DFT (r2SCAN) gives CaNiMn4N4 in P21/m an incompressibility of 114 GPa.
r2SCAN+rVV10 predicts that Co1 Ga1 Se3 in R-3m has a mass density of 6.33 g/cm³, a formation energy ΔE<sub>cp</sub> relative to the most competing phases of 144 meV per atom, an atomisation energy per atom of 3.61 eV atom⁻¹ and an electronic DOS g(E<sub>F</sub>) of 0.22 per eV per atom.
r2SCAN+rVV10 gives Cu2 Hf1 Ru1 S5 in R3m (remark: the magnetic order is undecided) a net magnetic moment μ of 0.0 μB/atom.
r2SCAN+U predicts that Fe1 Ni1 O6 Y2 in P2<sub>1</sub>/c has a ΔE<sub>f</sub> of -2.7 eV atom⁻¹.